| compound | space group | case | method | result |
|---|---|---|---|---|
| orthorhombic AlHS | Pnnm, orthorhombic | - | HSE06 | computed E_gap 4.40 eV |
| tetragonal SrSnO3 | I4/mcm | (211) surface | r²SCAN | E_surf 1.44 J/m² |
| tetragonal ordered ZnTe0.5Se0.5 | P-4m2, tetragonal | - | r²SCAN | density 5.48 g/cm^3; energy relative to competing phases 25 meV per atom; E_coh 2.62 eV atom⁻¹ |
| FeAl12 | Im-3 | - | r²SCAN | E_form -0.05 eV atom⁻¹ |